Simulation summary

r2SCAN+rVV10 run on Si(111), with one H on each top Si atom, surface Si atom (bonded to 3 Si, and to C of the adsorbate; 0.1 Å above the adsorbate-free surface's top heavy atom) beside reacted C2H4 (turned into C2H5 (with H from the slab, on Si)), coverage 0.87 per nm² (remark: other products may be lower) finished: lower end of the Si–Si bond-length range = 2.35 Å, longest Si–Si bond length = 2.36 Å, Si–C bond length to the adsorbate = 1.90 Å